| Formula | Space group | Case | Theory | Remark | Result |
|---|---|---|---|---|---|
| Ba5LaO6 | No. 12 | V_Ba (q = 0) defect (site 3 of 3), 36-atom supercell, elemental reference states | vdW-DF-cx | doubtful: it includes the strain energy of another functional's geometry | formation energy 1.97 eV |
| MgMn2P2O8F2 | P-1 | neutral Mn vacancy (site 1 of 2), 30-atom cell | r2SCAN+rVV10 | - | M_tot per cell 3 μ_B; maximum atom-resolved spin moment 2.632 μ_B |
| InAlGa6Sb8 | No. 6 | near pair | HSE06 | - | computed width of the largest electronic gap close to EF 0.776 eV; computed highest occupied to lowest unoccupied eigenvalue gap 0.776 eV; E_int of the pair (< 0 for attraction) 0.002 eV |
| V5BGe3 | No. 193 | - | r2SCAN+SOC | - | D(E) averaged from about 0.4 eV below to about 0.4 eV above EF 0.689 states/eV per atom |
| K2CuNbS4 | Fddd | - | HISS | - | computed width of the largest electronic gap close to EF 3.385 eV; computed highest occupied to lowest unoccupied eigenvalue gap 3.385 eV |
| PbTi3O7 | No. 11 | Sc_Ti defect (site 3 of 3), on 1 of 12 sublattice sites | r2SCAN | doubtful: the moment doesn't fit the electron count, so bands are partly filled on this k-mesh | M_tot per cell 0.778 μ_B; maximum atom-resolved spin moment 0.099 μ_B |
| Ba2In2O5 | C2/m | (001) surface, 17.8 Å film | PBEsol | - | ionization energy 4.90 eV |
| Hg2Zn5Cd3S2Te8 | No. 1 | - | r2SCANh | doubtful: it includes the strain energy of another functional's geometry | HgZn4STe4–HgCd4STe4 mixing energy (I-4 endmembers as reference) 3.739 meV atom⁻¹ |
| ZrTeS4 | No. 10 | 2D form, 4-layer stack | HSE06+D3 | - | computed direct band gap 1.681 eV |
| Na2NbVS4 | No. 187 | Hf_V defect, on 1 of 4 sublattice sites | B1WC | doubtful | M_tot per cell 0.500 μ_B; maximum atom-resolved spin moment 0.096 μ_B |
| monoclinic indium orthovanadate | No. 12 | Ga_In defect (site 2 of 2), on 1 of 4 sublattice sites | r2SCAN | - | energy of substitution 0.00 eV |
| Ba2SrAg6 | P-31m | neutral H interstitial, 27-atom cell, from the pure elements | r2SCAN | - | formation energy -0.03 eV |
| La3Ni4Si2(010) slab | No. 12 | d_slab = 6.0 Å | PBEsol | - | D(E) averaged from about 0.2 eV below to about 0.2 eV above EF 0.986 states/eV per atom |
| Y2MgZn23 | Cm | - | TM | - | D(E) averaged from about 0.4 eV below to about 0.4 eV above EF 0.229 states/eV per atom |
| CdHgSSe(11-20) slab | No. 156 | d_slab = 4.2 Å | HSE06 | - | electron affinity (EA) 3.59 eV |
| rhombohedral diarsenic tritelluride | - | Ag_Te defect (3-fold site), on 1 of 21 sublattice sites | SCAN+rVV10 | - | computed highest occupied to lowest unoccupied eigenvalue gap 0.000 eV |